With DFT (r2SCAN), we obtain for an In atom (bonded to 6 O; 3.25 Å from the defect) at an O vacancy (charge 0; the missing O was bonded to 1 In and 2 Zn; nearest metals Zn at 1.4 Å, In at 1.7 Å, Zn at 1.8 Å, In at 3.2 Å and Zn at 3.5 Å) in amorphous InGaZnO4 (cooled at 270 K/ps) (remark: not checked against measurements; a learned potential made the glass; the structure isn't a minimum in HSE06; with the core hole its sign may differ) an initial-state In 1s core-level binding energy shift relative to the In average in the defect-free film of 0.34 eV and an initial-state In 1s core-level shift (CLS) from the same atom's binding energy in the pristine structure of -0.20 eV.